Simulation summary

compound, space group, system, method, result
rhombohedral zirconium oxide (Zr3O2), No. 167, -, DFT (r2SCAN), theoretical density 7.06 g/cm^3; ΔE vs. competing phases 64 meV atom⁻¹; cohesive energy (E_coh) 6.84 eV per atom; DOS(EF) 0.16 per eV per atom
triclinic manganese vanadium sulfide (Mn2VS4), No. 2, -, HSE06+D3, theoretical electronic band gap 0.84 eV
orthorhombic neodymium iron oxide (NdFeO3), No. 62, -, r2SCAN+U, bulk modulus K 184 GPa
cubic magnesium iron oxide (MgFe2O4), No. 220, -, hybrid DFT (HSE06), theoretical minimum direct energy gap 3.48 eV
triclinic Cs10CrAs14O4I2, No. 1, start: HSE06, derived from G0W0 from HSE06, one-shot GW bandgap correction ΔEg on top of HSE06 1.16 eV
tetragonal calcium cadmium oxide (Ca2CdO3), No. 139, (001) facet, r2SCAN+rVV10, surface energy γ 0.90 J/m^2
orthorhombic Rb3AsTeSeS2, No. 62, -, hybrid DFT (HSE06), theoretical minimum direct energy gap 2.53 eV; theoretical density 3.26 g/cm^3; ΔE vs. competing phases 28 meV atom⁻¹
triclinic copper indium telluride (Cu5InTe4), No. 1, -, r2SCAN+rVV10, volume 23.3 Å³ per atom